First-principles data

DFT-r2SCAN gives Nb5Si3/Si(100), with interfacial Se an interface energy of 1.37 J/m2.
r²SCAN+rVV10 gives AsS2(100) on top of rhombohedral Al2O3(0001) a work per unit area to separate the interface into two free surfaces of 0.67 J/m2, a shortest interatomic distance across the interface of 1.93 Å and an interface dipole (ID) of -0.04 eV.
dielectric-dependent PBE0 gives amorphous Ca0.9La0.1O1.05 on GaN (remark: a learned potential made the glass) a calculated forbidden gap width of the dielectric of 4.710 eV.
HSE06 + SOC predicts that the In0.1875Ga0.8125As/Al0.1875Ga0.8125As heterojunction, coherently strained to (001)-oriented GaAs has a CBO (Al0.1875Ga0.8125As − In0.1875Ga0.8125As) of 0.314 eV, a VBO (In0.1875Ga0.8125As − Al0.1875Ga0.8125As) of 0.186 eV, a calculated energy gap of In0.1875Ga0.8125As of 1.035 eV and a calculated energy gap of Al0.1875Ga0.8125As of 1.534 eV.
r²SCAN+rVV10 predicts that ScAl3(100) on top of Ra(100) has a work per unit area to separate the interface into two free surfaces of 1.02 J/m2, a shortest interatomic distance across the interface of 3.24 Å and a ΔΦ (ScAl3 relative to Ra) of 2.14 eV.
r²SCAN+rVV10 gives Bi2Te3(0001) on top of trigonal Si3N4(10-10) a work per unit area to separate the interface into two free surfaces of 0.76 J/m2, a shortest interatomic distance across the interface of 2.16 Å and an interface dipole (ID) of -0.12 eV.
r²SCAN+rVV10 with HSE06 band edges predicts that Cu3Au(111) on TiO2(101) (anatase structure) has an n-type barrier height of 0.21 eV.
r²SCAN+rVV10 gives the Ir(111)/α-silicon nitride-type Si3N4(10−10) interface an interlayer distance at the interface of 1.97 Å.
r²SCAN with HSE06 band edges predicts that NiSi/AlAs(001) (remark: this method failed a lab check: a barrier's change between two contacts on one III–V crystal; this method failed a lab check: a barrier's change between two nitrides or other such compounds on Si or Ge) has an n-type barrier height of 0.88 eV and a p-type barrier height of 1.11 eV.
DFT-HSE06 gives P-for-Ge/Si substitution at the PtSi(110)/Si0.5Ge0.5(111) heterointerface (sheet concentration of 1.25×10¹⁴ atoms/cm²) (remark: the Fermi level reaches a band edge; a lone dopant may differ; an idealized interface; the same calculation in r2SCAN failed its lab check) an electron injection barrier at the contact of 0.92 eV and a valence-band Schottky barrier of 0.00 eV.
r²SCAN with HSE06 band edges gives BiRe deposited on HfO2 (remark: a learned potential made the glass; doubtful) a p-type barrier height of 3.556 eV.
r²SCAN+rVV10 with HSE06 band edges gives the rhombohedral Al2O3(0001)/Y2SiO5(11-1) interface a VBO (Al2O3 − Y2SiO5) of -0.08 eV and a CBO (Al2O3 − Y2SiO5) of 1.56 eV.
r²SCAN+rVV10 gives TbHg(111) on top of B6O(10-11) a shortest interatomic distance across the interface of 2.14 Å and an interface dipole (ID) of -1.91 eV.
r²SCAN+rVV10 gives Pb(001) on SiO2(0001) (quartz structure) (remark: this method failed a lab check: a work of adhesion's change between two substrates) a reversible work per unit area to separate the interface into two free surfaces of 0.22 J/m2, a W_adh (upper limit 2 × metal surface energy) of 0.22 J/m2 and a wetting angle θ of 122 degrees. When Pb on SiO2 is measured, the work of adhesion is 0.203 J/m² (1000 K, liquid metal, in He, sessile drop).
r²SCAN+rVV10 gives Pnma ZrGe(110) on C2/m Zn2V2O7(021) a shortest interatomic distance across the interface of 2.02 Å and an interface dipole (ID) of -1.65 eV.
DFT-r2SCAN gives H_i at the ZrB2(0001)/GaN(0001) interface (sheet concentration of 0.71×10¹⁴ atoms/cm²) (remark: the reference site may not be converged; an idealized interface; this method failed its lab check on Si and Ge) an energy of segregation to the interface from within GaN of -2.68 eV and an energy of segregation to the interface from within ZrB2 of -1.89 eV.
r²SCAN+rVV10 predicts that Ag(001) on Ta3N5(110) (pseudobrookite structure) has an interlayer distance at the interface of 2.01 Å.
r²SCAN+rVV10 with HSE06 band edges predicts that the GeSe(100)/AgAlSe2(103) interface has a VBO (GeSe − AgAlSe2) of 0.95 eV and a CBO (GeSe − AgAlSe2) of -0.03 eV.
r²SCAN+rVV10 predicts that the TiN(001)/LaAlO3(10−14) interface (remark: this method failed a lab check: a work of adhesion's change between two substrates) has a reversible work per unit area to separate the interface into two free surfaces of 1.17 J/m2, a W_adh (upper limit 2 × metal surface energy) of 1.17 J/m2 and a wetting angle θ of 110 degrees.
r²SCAN+rVV10 predicts that SrTl(111) on top of rhombohedral Ga2O3(0001) has a shortest interatomic distance across the interface of 2.47 Å and an interface dipole (ID) of -1.50 eV.
DFT-r2SCAN gives CaAu5/ZnSe(001) an interface energy of -0.39 J/m2.
DFT-r2SCAN predicts that TiP/β-Ga2O3(001) has an interface energy of -1.24 J/m2.
r²SCAN+rVV10 gives CdP2(100) on top of KBiS2(10-14) a work per unit area to separate the interface into two free surfaces of 0.47 J/m2, a shortest interatomic distance across the interface of 2.60 Å and an interface dipole (ID) of 1.07 eV.
r²SCAN+rVV10 with HSE06 band edges gives I-42d CuAlTe2(110) on F-43m AlSb(110) a VBO (CuAlTe2 − AlSb) of -0.28 eV.